Computed values

tetragonal LaNbSe4 (space group P-4m2, tetragonal), in the unit cell of YNbSe4
functional: PBEsol
average nearest-neighbor distance: 2.718 Å
mean bond length between the La site and its 4 nearest neighbours: 2.840 Å

V2WMoTe8 (space group P3m1), +1% biaxial strain in the (0001) plane, other dimensions held
functional: rev-vdW-DF2
average nearest-neighbor distance: 2.726 Å
distance from tungsten to the closest atom in its first coordination shell: 2.747 Å
maximum distance from W to its first-shell neighbors: 2.749 Å

GeSb2Te4, two-dimensional structure
functional: PBEsol
average nearest-neighbor distance: 2.965 Å
out-of-plane distance between the outermost atoms: 10.75 Å
unit cell dimension a: 4.217 Å
mean bond length between the Ge site and its 6 nearest neighbours: 2.955 Å

CuNiBr4, two-dimensional structure
functional: PBEsol
average nearest-neighbor distance: 2.493 Å
out-of-plane distance between the outermost atoms: 2.857 Å
unit cell dimension a: 3.584 Å
cell length b: 6.336 Å
mean bond length between the Cu site and its 6 nearest neighbours: 2.550 Å

Ba3Y2S6 (space group I4/mmm), +2.25% shear strain between [100] and [001]
functional: PBEsol
average nearest-neighbor distance: 2.708 Å
distance from sulfur to the closest atom in its first coordination shell: 2.508 Å
maximum distance from S to its first-shell neighbors: 2.617 Å

willemite-II Si3N4, (001) biaxial strain, ε∥ = +2%, ε⊥ = 0
functional: PBEsol
average nearest-neighbor distance: 1.769 Å
distance from nitrogen to the closest atom in its first coordination shell: 1.769 Å
maximum distance from N to its first-shell neighbors: 1.772 Å

NbS2, two-dimensional structure, in the unit cell of NbSe2
functional: PBE
average nearest-neighbor distance: 2.504 Å
out-of-plane distance between the outermost atoms: 2.984 Å
mean bond length between the S site and its 3 nearest neighbours: 2.504 Å

PbO (space group Cmce), on the lattice of SnO
functional: r²SCAN+rVV10
average nearest-neighbor distance: 2.253 Å
mean bond length between the Pb site and its 4 nearest neighbours: 2.335 Å

hexagonal WMoS2Se2 (space group P-6m2, hexagonal), +2% uniaxial deformation along [1-100], cell otherwise fixed
functional: PBE+D3(BJ)
average nearest-neighbor distance: 2.469 Å
distance from sulfur to the closest atom in its first coordination shell: 2.423 Å
maximum distance from S to its first-shell neighbors: 2.437 Å

monoclinic PbZn3Se2Te2 (space group Pm, monoclinic), in the unit cell of HgZn3Se2Te2
functional: r2SCAN
average nearest-neighbor distance: 2.538 Å
mean bond length between the Pb site and its 4 nearest neighbours: 2.985 Å

trigonal Hf3Ti3Al6C10 (space group P-3m1, trigonal), in the unit cell of Hf3V3Al6C10
functional: PBEsol
average nearest-neighbor distance: 2.074 Å
mean first-shell distance at the Ti site: 2.194 Å

hexagonal Ca5As3H (space group P6_3/mcm, hexagonal), (0001) biaxial strain, ε∥ = +2%, ε⊥ = 0
functional: PBEsol
average nearest-neighbor distance: 2.854 Å
distance from calcium to the closest atom in its first coordination shell: 2.675 Å
maximum distance from Ca to its first-shell neighbors: 3.667 Å